formula, symmetry, case, method, remark, result
rock salt magnesium oxide, -, "nitrogen on the oxygen site next to titanium on the magnesium site, charge -1, spin 1, about C2 symmetry, nucleus: Mg with 1 N at 2.07 Å and 5 O at 2.13 to 2.15 Å, 2.93 Å from the atom with the most spin, mean of 2 alike", HSE06, the isotropic part lacks core polarization, isotropic ²⁵Mg hyperfine coupling a -0.43 MHz; axial ²⁵Mg hyperfine coupling b (A∥ = a + 2b) -0.15 MHz
α-Al2O3, R-3c, "Hf on Al's site next to N on O's site, charge -1, spin 1/2, about C1 symmetry, nucleus: O with 3 Al at 1.81 to 1.94 Å and 1 Hf at 2.07 Å, 2.07 Å from the atom with the most spin", PBEsol on HSE06 geometries, -, isotropic ¹⁷O hyperfine coupling a 1.47 MHz; axial ¹⁷O hyperfine coupling b (A∥ = a + 2b) -5.87 MHz; quadrupole coupling eQVzz/h of ¹⁷O 2.05 MHz; net spin on the atom (in its Voronoi cell) 0.069 electrons
silicon-I, -, "aluminum substitutional next to an aluminum substitutional, net magnetization 1 μB (q = -1), 0 μB (q = -2)", DD-r2SCAN, the pair isn't bound at some charges; such values missed their lab check, vertical photoionization energy (electron release from charge -2) 0.28 eV; vertical emission energy if radiative (hole capture at charge -2) 0.87 eV
aqueous cleavage of the B-O bond of B(OH)F-OSi(OH)3 (a cluster model of borosilicate glass) by HF2⁻ with NH4⁺, -, "associative route in 1 M pre-associated etchant with 3 extra explicit solvent waters, an alternative to the lowest-lying route located", LC-ωPBE-D3(BJ)/SMD//B3LYP-D4, this method missed its lab check, Gibbs energy barrier at 25 °C (largest rise from the reactants or any minimum reached first) 60.9 kJ/mol